DFT results

We ran LDA on gamma-Mg$_2$SiO$_4$ (-2.4% strain along [110], no Poisson relaxation) and found that its mean electron effective mass is 0.41 m_e.
When beta-quartz SiO$_2$ (+4.5% strain along [1$\bar{1}$00], no Poisson relaxation) is calculated with GLLB-SC, the mean electron effective mass is 0.56 m_e. Measurements on SiO2 (amorphous) find an electron mass of 0.5 m_e (film, tunnelling effective mass, thermally grown thin oxide, Fowler-Nordheim tunnelling).
We ran GGA-PBEsol on monoclinic MgCd$_3$S$_2$Se$_2$ (No. 8) (-3% biaxial strain in (001), no Poisson relaxation) and found that its mean electron effective mass is 0.13 m_e.
When monoclinic Cd$_2$Zn$_6$S$_7$Se (No. 8) is calculated with GGA-PBEsol, the mean electron effective mass is 0.15 m_e.
When Cd3Zn3S5Se (P3m1) is calculated with GGA-PBEsol, the mean electron effective mass is 0.13 m_e.
We ran GGA-PBE on rhombohedral Ga$_2$Al$_3$As$_4$P (No. 160) and found that its mean electron effective mass is 0.09 m_e.
We ran r²SCAN on rhombohedral ZnSiN$_2$ (No. 166) and found that its mean electron effective mass is 0.42 m_e.
We ran GGA-PBEsol on CdPtCl6 (R-3) and found that its mean electron effective mass is 1.10 m_e.
When rhombohedral InGaO$_3$ (No. 148) (ε$_{biax}$ = -1.6% in the (0001) plane) is calculated with PBE+D3(BJ), the mean electron effective mass is 0.19 m_e.
When rhombohedral LiHV$_2$O$_6$ (No. 146) is calculated with AM05, the mean electron effective mass is 2.26 m_e.
We ran LDA on orthorhombic CsBaBr$_3$ (No. 62) and found that its mean electron effective mass is 0.34 m_e.
When rhombohedral InGaZnO$_4$ (No. 160) (+1.6% biaxial strain in (0001), no Poisson relaxation) is calculated with GGA-PBE, the mean electron effective mass is 0.17 m_e. In the lab, unstrained InGaZnO4 (amorphous) shows an electron mass of 0.34 m_e.
We ran LAK on monoclinic NaFeSn$_2$O$_6$ (No. 15) (remark: not the ground state) and found that its mean electron effective mass is 2.25 m_e.
We ran r²SCAN on monoclinic MgZn$_3$SSe$_3$ (No. 6) and found that its mean electron effective mass is 0.16 m_e.
We ran GGA-PBEsol on monoclinic CaCrCl$_5$ (No. 15) (constrained to the CaTiCl$_5$ lattice) (remark: doubtful) and found that its mean electron effective mass is 1.22 m_e.
We ran GGA-PBE on HfZr2GeO8 (P-4m2) (at 2.5 GPa) and found that its mean electron effective mass is 0.35 m_e.